r²SCAN with spin–orbit coupling predicts that SrCaSn [Pnma] (remark: The undoped crystal's own electrons and holes change the coefficient by 10 μV/K or more up to 10¹⁸ per cm³ at 600 K and up to 10¹⁹ at 900 K, and the second set's often at heavier doping and lower temperature too. Those values, of which some even have their sign reversed, hang on the gap, and on giving electrons and holes the same relaxation time. r2SCAN usually makes a gap too narrow. HSE06 gives these bands a gap of 0.64 eV) has a undoped Seebeck coefficient (300 K) of -390 μV/K, a undoped Seebeck coefficient (600 K) of -270 μV/K and a undoped Seebeck coefficient (900 K) of -230 μV/K.

r²SCAN with spin–orbit coupling gives Al4ThC4 [I4/m, no. 87] (remark: The undoped crystal's own electrons and holes change the coefficient by 10 μV/K or more up to 10¹⁹ per cm³ at 300 K, up to 10²⁰ at 600 K and up to 10²⁰ at 900 K, and the second set's often at heavier doping and lower temperature too. Those values, of which some even have their sign reversed, hang on the gap, and on giving electrons and holes the same relaxation time. r2SCAN usually makes a gap too narrow. HSE06 gives these bands a gap of 0.35 eV) a undoped Seebeck coefficient (a, 300 K) of -67 μV/K, a undoped Seebeck coefficient (a, 600 K) of 0 μV/K, a undoped Seebeck coefficient (a, 900 K) of 32 μV/K, a undoped Seebeck coefficient (c, 300 K) of -291 μV/K, a undoped Seebeck coefficient (c, 600 K) of -222 μV/K and a undoped Seebeck coefficient (c, 900 K) of -181 μV/K.